Formula  Space group  Theory  Remark  Result
LiSrP  Pnma  HSE  -  theoretical least direct gap 1.92 eV
Ag2AuGaF6  P21/c  HSE  -  theoretical least direct gap 2.88 eV
Na2ThF6  P321  PBE0  -  theoretical least direct gap 9.88 eV; density 5.41 g/cm³; energy above competing phases -25 meV/atom
RbSrYF6  P-6  HSE  -  theoretical least direct gap 9.26 eV; density 4.72 g/cm³; energy above competing phases 44 meV/atom
LiSbS2  Pna21  HSE  -  theoretical least direct gap 1.25 eV
Rb2NaTmCl6  Fm-3m  HSE  4f levels left out  theoretical least direct gap 6.57 eV
Ba2TcO3(OH)2  P2/m  r²SCAN  -  theoretical least direct gap 1.64 eV
HgPt2I6  C2/m  HSE  -  theoretical least direct gap 2.07 eV